Calculated properties

Calculations on an O atom (bonded to 2 In and 1 Zn at 1.90 to 2.10 Å) in amorphous InGaZnO4 of low density (4.75 g/cm³) (defect-free, quenched sample 6) with LAK on r²SCAN geometries (remark: such values missed their lab check; a learned potential made the glass) yield a nuclear quadrupole coupling constant C_Q of ¹⁷O of 4.68 MHz.